{"formula": "surface-fluorinated α-Al2O3(0001), 10.2 F nm⁻²", "case": "reaction Al* + F* + H2(g) → AlH* + HF(g) at a top Al atom (originally bonded to 3 F and 3 O), 1.37 nm² cell of a rebuilt version of the surface", "xc": "r²SCAN+rVV10", "remark": "not checked against measurements; a state may be metastable; the starting site has a lower form; the surface has many rebuilt forms, and lower ones may exist", "reaction energy of the ligand's uptake [eV]": 1.88}